Computed values

When ZrVP (space group Pnma) (r2SCAN-optimized geometry with lattice parameters b < a < c) is calculated with LAK, the ρλ along the a axis at constant λ is 21.4 ×10⁻¹⁶ Ω m², the b-axis ρ₀λ figure of merit in the constant-mean-free-path approximation is 26.3 ×10⁻¹⁶ Ω m², the ρ₀λ product along c (constant mean free path approximation) is 22.6 ×10⁻¹⁶ Ω m² and the resistivity × mean free path (constant MFP, based on direction-averaged conductivity) is 23.3 ×10⁻¹⁶ Ω m². We ran LAK on monoclinic TaNi3 (r2SCAN-relaxed structure, a < b < c) and found that its resistivity × mean free path (constant MFP, based on direction-averaged conductivity) is 22.8 ×10⁻¹⁶ Ω m². When ScRe2 (space group P63/mmc) (structure optimized with r2SCAN) is calculated with PBEsol, the ρλ along the a axis at constant λ is 13.8 ×10⁻¹⁶ Ω m², the ρ₀λ product along c (constant mean free path approximation) is 9.69 ×10⁻¹⁶ Ω m² and the resistivity × mean free path (constant MFP, based on direction-averaged conductivity) is 12.1 ×10⁻¹⁶ Ω m². We ran PBEsol on Y3Pd4 (space group R-3) (structure optimized with r2SCAN) and found that its ρλ along the a axis at constant λ is 27.3 ×10⁻¹⁶ Ω m², its ρ₀λ product along c (constant mean free path approximation) is 22.3 ×10⁻¹⁶ Ω m² and its resistivity × mean free path (constant MFP, based on direction-averaged conductivity) is 25.4 ×10⁻¹⁶ Ω m². We ran r2SCAN + SOC on Zr3NiO (space group Cmcm) (structure optimized with r2SCAN, axes chosen so that b > c > a) and found that its ρλ along the a axis at constant λ is 12.3 ×10⁻¹⁶ Ω m², its b-axis ρ₀λ figure of merit in the constant-mean-free-path approximation is 19.5 ×10⁻¹⁶ Ω m², its ρ₀λ product along c (constant mean free path approximation) is 17.8 ×10⁻¹⁶ Ω m² and its resistivity × mean free path (constant MFP, based on direction-averaged conductivity) is 15.9 ×10⁻¹⁶ Ω m². When AlB2-type BaGa2 (space group P6/mmm) (r2SCAN structure) is calculated with r2SCAN + SOC, the ρλ along the a axis at constant λ is 20.3 ×10⁻¹⁶ Ω m², the ρ₀λ product along c (constant mean free path approximation) is 69.7 ×10⁻¹⁶ Ω m² and the resistivity × mean free path (constant MFP, based on direction-averaged conductivity) is 26.6 ×10⁻¹⁶ Ω m². We ran LAK on YAlGe (space group Cmcm) (r2SCAN structure, axes a < c < b) and found that its ρλ along the a axis at constant λ is 14.7 ×10⁻¹⁶ Ω m², its b-axis ρ₀λ figure of merit in the constant-mean-free-path approximation is 30.6 ×10⁻¹⁶ Ω m², its ρ₀λ product along c (constant mean free path approximation) is 22.8 ×10⁻¹⁶ Ω m² and its resistivity × mean free path (constant MFP, based on direction-averaged conductivity) is 20.8 ×10⁻¹⁶ Ω m². When Y2Ni3Si5 (space group Ibam) (geometry optimized at the r²SCAN level, axis convention c < a < b) is calculated with r2SCAN + SOC, the ρλ along the a axis at constant λ is 35.8 ×10⁻¹⁶ Ω m², the b-axis ρ₀λ figure of merit in the constant-mean-free-path approximation is 22.1 ×10⁻¹⁶ Ω m², the ρ₀λ product along c (constant mean free path approximation) is 19.3 ×10⁻¹⁶ Ω m² and the resistivity × mean free path (constant MFP, based on direction-averaged conductivity) is 24.0 ×10⁻¹⁶ Ω m².